C18H20N2NiO4 (space group P-1); r²SCAN+rVV10; average atomic basin volume of nitrogen from Bader analysis: 10.9 Å3; average atomic basin volume of hydrogen from Bader analysis: 5.9 Å3; average atomic basin volume of nickel from Bader analysis: 11.6 Å3; average atomic basin volume of carbon from Bader analysis: 9.5 Å3; average atomic basin volume of oxygen from Bader analysis: 13.8 Å3
Na2LiAlH6 (space group R-3); r²SCAN; shortest Al–H bond length: 1.74 Å; shortest Li–H bond length: 1.94 Å; shortest Na–H bond length: 2.32 Å
YSc4O (space group Cmcm); r²SCAN; Drude plasma frequency: 2.23 eV; root-mean-square Fermi velocity: 2.13 ×10⁵ m/s; product of resistivity and mean free path: 22.7 ×10⁻¹⁶ Ω m²; lowest plasma frequency ωp: 1.84 eV; max. plasma freq.: 2.77 eV; resistivity × MFP along the best axis: 17.1 ×10⁻¹⁶ Ω m²
Zr3Co2Zn3 (space group P-62m); r²SCAN; unscreened plasma energy of the conduction electrons: 3.10 eV; smallest eigenvalue of the unscreened plasma frequency tensor: 2.84 eV; lowest plasmon energy: 15.25 eV; fraction of incident sunlight absorbed by an opaque specimen: 40 %; daylight transmission at 10 nm thickness: 19 %; hyperbolic bandwidth: 0.00 eV
YPtSb (space group F-43m); r²SCAN shifted to the HSE06 gap; long-wavelength refractive index: 4.00; electronic dielectric constant: 16.0; refractive index at 589 nm: 4.79; direct absorption onset at α = 1 μm⁻¹: 0.85 eV; calculated energy difference ΔE (absorption onset minus band gap): 0.06 eV; direct absorption onset at α = 10 μm⁻¹: 1.55 eV
RuRhIn2 (space group P4/mmm); r²SCAN; principal component of the electric field gradient at the indium site: 3.87 ×10²¹ V/m²; η of the EFG at In: 0.82; magnitude of CQ(In): 72.3 MHz; highest ν_NQR(In): 11.4 MHz
Ra3Tc2O7 (space group I4/mmm); r²SCAN; shortest Tc–O bond length: 2.01 Å; shortest Ra–O bond length: 2.84 Å
Ni3CuZn4 (space group I4/mmm); r²SCAN; D(EF): 0.29 per eV per atom